DFT results

1. bare, unpassivated (-111) surface of the monoclinic polymorph of HfO<sub>2</sub>, surface O atom (bonded to 2 Hf, and to Si of the adsorbate; level with the adsorbate-free surface's top heavy atom) beside intact adsorbed trisilylamine, surface coverage 0.76 nm⁻²: r2SCAN ΔSCF on r2SCAN+rVV10 geometries (remark: its lab check passed, but had no case like this; at best metastable, as a reacted form is lower) O 1s binding energy (referenced to the vacuum level of the adsorbate-free surface, calibrated to one measured line) 535.90 eV, O 1s core-level shift with respect to the substrate line 0.41 eV, O 1s initial-state shift vs. the substrate line -0.10 eV, core-hole screening contribution to the O 1s BE shift relative to the substrate signal 0.51 eV